Simulation summary

## Cu2InGaO4 (copper indium gallium oxide) (P-3m1, No. 164), uniaxial [0001] strain of +0.5%
HSE06+D3(BJ) results
computed energy gap: 1.8 eV

## pyrite-type nickel diselenide (Pa-3, No. 205), same cell size and shape as CuSe2
DFT (LDA) results
density of states N(E) averaged over approximately EF ± 0.4 eV: 0.668 states/eV per atom

## ordered CaS0.5Te0.5 (P-6m2, No. 187)
DFT (LDA) results
lowest zone-centre optic mode frequency (negative when imaginary): 75.45 1/cm
mean clamped-ion dielectric constant: 4.759

## InGaAl2O6 (indium gallium aluminum oxide) (R3, No. 146)
PBE0@PBE results
computed energy gap: 5.3 eV

## ordered InP0.75As0.25 (Cm, No. 8)
GFN1-xTB (tight binding) results
lowest zone-centre optic mode frequency (negative when imaginary): 32.78 1/cm

## Rb4HgP2 (rubidium mercury phosphide) (R-3m, No. 166)
DFT-r2SCAN results
mh* (harmonic average over directions): 1.942 m_0

## Li-Mg compound LiMg2 (P6_3/mmc, No. 194)
MEAM (force field) results
mean atomic volume: 22 A^3/atom

## InGaSSe (P3m1), +3% biaxial strain in the (0001) plane
GLLB-SC results
mh* (harmonic average over directions): 0.229 m_0

## CaSnO2S (P4/mmm, No. 123), at p = 3 GPa
PET-OMAD-S (machine-learned potential) results
mean atomic volume: 16 A^3/atom

## TlCuI3 (thallium copper iodide) (P6_3/mmc, No. 194)
PW91 results
density of states N(E) averaged over approximately EF ± 0.2 eV: 0.618 states/eV per atom

## HfVTi2O8 (hafnium vanadium titanium oxide) (Cmm2, No. 35)
DFT-HSE06 results
magnetic moment per atom: 0.1 Bohr magnetons per atom

## AuB3O6 (C2, No. 5), same cell size and shape as LaB3O6
DFT-PBE results
remark: without LO-TO splitting
highest-frequency Γ mode without LO–TO splitting: 1343 1/cm

## anti-Ruddlesden-Popper Sr4P2O (I4/mmm), +3% biaxial strain in the (001) plane
DFT-PBE results
mh* (harmonic average over directions): 0.521 m_0
strain energy per atom: 15.30 meV per atom
mean in-plane stress σ∥ (positive = tensile): 2.920 GPa

## C15 CaAl2 (Fd-3m)
WC results
remark: doubtful
density of states N(E) averaged over approximately EF ± 0.2 eV: 0.510 states/eV per atom

## Si3P4 (I-43d, No. 220)
DFT-PBE results
a: 8.079 Å
crystal density: 2.622 g/cm^3
mean nearest-neighbor separation: 2.277 Å
closest interatomic contact involving silicon: 2.277 Å

## Ge3Hf3N8 (Pm, No. 6)
PET-MAD-S 1.6 (machine-learned potential) results
lowest zone-centre optic mode frequency (negative when imaginary): 48.80 1/cm